Computed values

α-Al<sub>2</sub>O<sub>3</sub>, complex of a Zr substitutional on Al and an Y substitutional on Al (Zr<sub>Al</sub>–Y<sub>Al</sub>), lowest-energy structure taken separately for each charge; DD-r2SCAN (remark: the supercell may bias an open shell's anisotropy; not checked against measurements); slope of defect formation energy vs. (001) biaxial tensile strain, charge state -1, Fermi level at VBM: -889 meV/%; dE_f/dε for uniaxial stress ∥ [100] (ε > 0 in tension, q = -1, E<sub>F</sub> = E<sub>VBM</sub>, min. over orientations): -359 meV/%; maximum strain derivative of the defect formation energy over orientations, uniaxial tension along [100], charge state -1, Fermi level at the VBM: -287 meV/%
first transition structure for solution-phase (water) scission of the Si–N linkage of Si(NH<sub>2</sub>)(OH)<sub>2</sub>–NHSiH<sub>3</sub>, a silicon nitride cluster model, by OH⁻ with N(CH<sub>3</sub>)<sub>4</sub>⁺, 3 further explicit waters, etchant at 1 mol/L, its parts already together, associative path; at this point: Si-O forms and H transfer; B3LYP-D4/C-PCM; d(Si–N) for the bond to the leaving group: 1.717 angstrom; abs(ν<sub>imag</sub>): 135 1/cm; forming Si–O bond distance: 2.543 angstrom; angle between the forming bond and the leaving-group bond: 79 °
amorphous In-Ga-O with In:Ga = 1:2, mean spectrum of 8 random O atoms, quenched, defect-free, sample ID 4, 1 eV broadening applied, energy calibrant: measured ZnO peak; LAK with a full core hole on r2SCAN geometries (remark: such values missed their lab check; a learned potential made the glass); E<sub>onset</sub> (O K-edge, σ = 0.25 Mb): 532.24 eV; E<sub>centroid</sub> (O K-edge XAS, 528–548 eV): 538.60 eV; photon energy hν of the single maximum in the O K-edge photoabsorption cross-section: 533.9 eV
Br-for-OH exchanged AlN(10-10) at 4.3 per nm², with one OH on each top Al and one H on each top N before the exchange, surface area of 0.93 nm² per cell; HSE06//r2SCAN+rVV10 (remark: the starting surface has a lower form); change in the vacuum level from the unmodified surface, with potentials aligned deep in the slab: 1.03 eV
the reaction HCOOH* → HCO* + OH* on Ir(111) precovered with 3.9 CO per nm², 1.03 nm² cell; rev-vdW-DF2 (remark: this method missed its lab check on clean surfaces' barriers; any barrier to entering the layer is left out); energy of the activated complex relative to the reactant in the gas phase: -0.20 eV
HfZrO4 [Pc], La on Zr's site next to Si on Hf's site, polar orthorhombic phase, Hf and Zr in alternate (001) planes, charge 0, spin 1/2, about C1 symmetry, nucleus: O with 1 Hf at 1.99 Å, 1 Zr at 2.05 Å and 1 O at 2.19 Å, with the most spin; hybrid DFT (HSE06) (remark: a lower, rearranged state exists); p-orbital spin population in the atom's PAW sphere: 0.509 electrons
amorphous oxide with a metal composition of In:Ga:Zn = 5:1:6, O atom (neighbours Ga at 1.89 Å (which has 4 O), Zn at 2.01 Å (4 O), Zn at 2.15 Å (3 O), In at 2.21 Å (6 O); 2.66 Å from the defect) at interstitial H (charge -1; as H on metal; nearest metals Zn at 1.6 Å, Zn at 1.7 Å, In at 3.1 Å, In at 3.4 Å and Zn at 3.4 Å); r2SCAN ΔSCF (remark: not checked against measurements; a learned potential made the glass; usually not the lowest form at this charge; includes a lasting rearrangement of the glass; without the cell's charged background, about 0.2 eV higher per unit of positive charge); O 1s chemical shift in binding energy, referenced to the average of all O sites in the defect-free film: 0.57 eV
O-vacancy defect near the interface of an amorphous HfO<sub>2</sub> film on amorphous SiO<sub>2</sub> (model #2), 2.6 Å into the amorphous HfO2 from interface 1, total charge 0, reaction: the O vacancy + H2 → 2 H on its cations; hybrid DFT (HSE06) (remark: one path at one site in one model; the products have a lower arrangement; not checked against measurements); E<sub>FS</sub> relative to neutral site + H<sub>2</sub>(g): -1.16 eV
AlAs (F-43m) with Te on 3.12% of the As sites (6.8×10²⁰ cm⁻³), periodic array of neutral dopants, at the undoped r2SCAN lattice, no spin-orbit coupling; DFT (r2SCAN) (remark: not checked against measurements); doping-induced valence band edge shift (aligned at the host cores): -0.049 eV; Bloch spectral weight of the VB edge: 100 %; Te character of the VBM: 2.8 %; E<sub>C</sub>(doped) − E<sub>C</sub>(undoped) with the host cores aligned: -0.050 eV; spectral weight retained by the conduction band edge: 99 %; Te character of the CBM: 2.7 %
SiCl<sub>3</sub>OC(CH<sub>3</sub>)(CHC(CH<sub>3</sub>)(O))(a) → acac(a) + SiCl<sub>3</sub>(a) on CoSi<sub>2</sub> (110) with Co/Si termination, acac: acetylacetonate; harmonic transition-state theory on r2SCAN+rVV10//rev-vdW-DF2 (remark: the same calculation in rev-vdW-DF2 missed its lab check on barriers; a lower, chelated state may have been missed; only an estimate, as no saddle converged); log10 of the rate constant of the forward reaction in s⁻¹ at 200 °C: 6.7; log10 of the rate constant of the forward reaction in s⁻¹ at 300 °C: 7.7; log10 of the rate constant of the forward reaction in s⁻¹ at 400 °C: 8.4
vapor-phase conversion of MoCl<sub>5</sub> to Mo(CH<sub>3</sub>C(O)O)Cl<sub>4</sub> by protonolysis with CH<sub>3</sub>C(O)OH (byproduct HCl); collision-limit rate theory on ωB97M-V//ωB97X-D3(BJ) (ωB97X-V for some structures) (remark: this method missed its lab check on rates; no saddle was found, and the real rate may be far lower); log10 k<sub>∞</sub> at 100 °C (upper limit, k<sub>∞</sub> in cm³ molecule⁻¹ s⁻¹): -9.5; log10 k<sub>∞</sub> at 200 °C (upper limit, k<sub>∞</sub> in cm³ molecule⁻¹ s⁻¹): -9.5; log10 k<sub>∞</sub> at 300 °C (upper limit, k<sub>∞</sub> in cm³ molecule⁻¹ s⁻¹): -9.5; log10 k<sub>∞</sub> at 400 °C (upper limit, k<sub>∞</sub> in cm³ molecule⁻¹ s⁻¹): -9.5
amorphous Ga-Zn-O with Ga:Zn = 1:2, Zn atom (neighbours O at 1.93, 1.94 and 2.00 Å; H at 1.69 Å; nearest metal Ga at 2.90 Å; 1.69 Å from the defect) at interstitial H (charge -1; as H on metal; nearest metals Zn at 1.7 Å, Ga at 1.8 Å, Ga at 2.7 Å, Zn at 2.8 Å and Zn at 3.0 Å); r2SCAN ΔSCF (remark: not checked against measurements; a learned potential made the glass; usually not the lowest form at this charge; includes a lasting rearrangement of the glass; without the cell's charged background, about 0.2 eV higher per unit of positive charge); Zn 2p chemical shift in binding energy, referenced to the average of all Zn sites in the defect-free film: 0.00 eV